Calculated properties

hybrid DFT (HSE06) run on monoclinic Au₆AgIn₂Sb (gold silver indium antimonide) (Cm) finished: DOS near E_F (about ±0.4 eV) = 0.247 states/eV per atom
DFT (LDA) run on cubic Y₂Sc₆O (yttrium scandium oxide) (Fm3̄m), Y-site Hf (Hf_Y), 1 in every 8 substituted finished: DOS near E_F (about ±0.4 eV) = 1.469 states/eV per atom
DFT (r2SCAN) run on HfTi3CN2 (P1) finished: Ti–neighbour distance averaged over the 4 closest atoms = 2.134 angstrom
hybrid DFT (HSE06) run on CuSnSb (P3m1), neutral Sn vacancy, 27-atom cell, from the pure elements (remark: doubtful: it includes the strain energy of another functional's geometry) finished: ΔE_f = 0.72 eV
DFT (r2SCAN) run on RhPd3As8 (R-3), (0001) surface, 10.4 Å film (remark: doubtful: the cells may differ in a second way, such as a distortion that only some of them made, so their differences needn't come from the stated change) finished: specific surface energy = 1.25 J/m^2
DFT (PBEsol) run on VMoFe2 (P4/mmm), (110) surface, 5.8 Å film (remark: doubtful) finished: net magnetization = 0.28 Bohr magnetons per atom
DFT (PBEsol) run on triclinic Be₄Sn₄P₄Bi₃Sb (P1) finished: E_f = -0.01 eV per atom
DFT (PBEsol) run on ordered Sn₀.₅Ge₀.₅Sb₂Te₄, freestanding sheet finished: E_vac − E_CBM = 4.23 eV
SOGGA11 run on triclinic Pb₃CdSn₂Se₆ (lead cadmium tin selenide) (P1), Pb-site Li (Li_Pb) (site 1 of 3), 1 in every 6 substituted (remark: doubtful: it includes the strain energy of another functional's geometry) finished: substitutional energy = -0.63 eV
DFT (LDA) run on hexagonal SrAs (strontium arsenide) (P6̄m2), neutral vacant Sr site (Va_Sr) (site 2 of 2), As-rich case, periodic cell with 32 atoms (remark: doubtful: it includes the strain energy of another functional's geometry) finished: ΔE_f = 2.43 eV
DFT (PBEsol) run on Ba2V5O9 (P4/mmm) finished: DOS near E_F (about ±0.4 eV) = 0.389 states/eV per atom
hybrid DFT (HSE06) run on monoclinic ordered PbSnS₀.₅Te₁.₅ (C2/m) finished: computed band gap = 0.46 eV
DFT (r2SCAN) run on CaCu9Cd2 (P4/mbm) finished: DOS near E_F (about ±0.4 eV) = 0.338 states/eV per atom
MS1 run on Ta2WSi2 (P4/mbm), neutral W vacancy, 30-atom cell finished: DOS near E_F (about ±0.4 eV) = 0.526 states/eV per atom
AM05 run on orthorhombic ordered Mg₀.₅Zn₀.₅Pd (Immm) finished: computed band gap = 0.00 eV
HISS+SOC run on monoclinic InGa₃Al₂N₆ (indium gallium aluminum nitride) (C2), (100) face, 4.8 Å thick layer finished: E_vac − E_CBM = 3.68 eV
DFT (PBEsol) run on hcp Rh, neutral Rh self-interstitial (Rhᵢ), 36-atom cell, chemical potentials of the pure elements (remark: doubtful) finished: ΔE_f = 7.66 eV
N12 run on tetragonal ScPd₆Sb (scandium palladium antimonide) (P4/mmm), neutral Sb on the Sc site (Sb_Sc), 32-atom simulation cell finished: DOS near E_F (about ±0.4 eV) = 0.438 states/eV per atom
WC run on Rh2Ni3 (Immm), (001) surface, 19.2 Å film finished: DOS near E_F (about ±0.2 eV) = 1.816 states/eV per atom, spin polarization near E_F = -27.70 %, largest atomic spin magnetic moment = 0.798 μB
PET-OMat-S (machine-learned potential) run on monoclinic Ta-Ti-Mo compound Ta₃TiMo₅ (Cm) finished: incompressibility = 212 GPa
r²SCAN-L run on orthorhombic ScAgSe₂ (scandium silver selenide) (P2₁2₁2₁), (001) face, 19.6 Å thick layer finished: IP = 5.82 eV
vdW-DF-cx run on trigonal Ti-Ni-Al compound TiNiAl₂ (P3m1), (112̄0) face, 9.8 Å thick layer (remark: doubtful: it includes the strain energy of another functional's geometry) finished: specific surface energy = 1.64 J/m^2
hybrid DFT (HSE06) run on tetragonal Hf₂RhNiCu₂Al₂ (P4̄m2), Rh-site Pd (Pd_Rh), 1 in every 4 substituted finished: DOS near E_F (about ±0.4 eV) = 0.377 states/eV per atom
WC run on RbLiO (Pnma), (010) surface, 8.7 Å film finished: IP = 2.39 eV